compound  symmetry  theory  result
Ag2MgSnTe4  I-4  r²SCAN+rVV10  mean on site force constant (Ag) 50 N/m; mean on site force constant (Mg) 81 N/m; mean on site force constant (Sn) 147 N/m; mean on site force constant (Te) 103 N/m
tetragonal MgGa₂Te₄  I4̄, #82  r²SCAN+rVV10  mean on site force constant (Mg) 80 N/m; mean on site force constant (Ga) 126 N/m; mean on site force constant (Te) 106 N/m
triclinic P₂S₇  P1̄, #2  r²SCAN+rVV10  mean on site force constant (P) 370 N/m; mean on site force constant (S) 168 N/m
SrBPO5  P3121  DFT-r2SCAN  mean on site force constant (Sr) 102 N/m; mean on site force constant (B) 498 N/m; mean on site force constant (P) 1047 N/m; mean on site force constant (O) 380 N/m
trigonal CdAs₂O₆ (cadmium metaarsenate)  P3̄1m, #162  DFT-r2SCAN  mean on site force constant (Cd) 117 N/m; mean on site force constant (As) 595 N/m; mean on site force constant (O) 283 N/m
Zn2Ga2O5  R3m  DFT-r2SCAN  mean on site force constant (Zn) 191 N/m; mean on site force constant (Ga) 281 N/m; mean on site force constant (O) 229 N/m
Zn2CrN3  Cmc21  DFT-r2SCAN  mean on site force constant (Zn) 137 N/m; mean on site force constant (Cr) 481 N/m; mean on site force constant (N) 235 N/m
Am4OBr6  P63mc  r²SCAN+rVV10  mean on site force constant (Am) 81 N/m; mean on site force constant (O) 110 N/m; mean on site force constant (Br) 53 N/m
Rb2ThSi3O9  P63/m  DFT-r2SCAN  mean on site force constant (Rb) 27 N/m; mean on site force constant (Th) 345 N/m; mean on site force constant (Si) 748 N/m; mean on site force constant (O) 305 N/m
triclinic Mg₂MnAsO₆  P1, #1  r²SCAN+U  mean on site force constant (Mg) 184 N/m; mean on site force constant (Mn) 303 N/m; mean on site force constant (As) 514 N/m; mean on site force constant (O) 235 N/m
CeMg2Si2-type BaPd₂As₂  -  DFT-r2SCAN  mean on site force constant (Ba) 54 N/m; mean on site force constant (Pd) 85 N/m; mean on site force constant (As) 107 N/m
trigonal K₂IrF₆ (potassium hexafluoroiridate(IV))  P3̄m1, #164  DFT-r2SCAN  mean on site force constant (K) 32 N/m; mean on site force constant (Ir) 821 N/m; mean on site force constant (F) 120 N/m